C10H6P4O4 [No. 69]
functional: DFT (LDA)
remark: doubtful: the gap is so narrow that the bands may be inverted
hole effective mass (harmonic mean over directions): 0.199 m₀

Au2CdSiS4 [No. 121]
functional: DFT-r2SCAN
remark: doubtful
hole effective mass (harmonic mean over directions): 0.278 m₀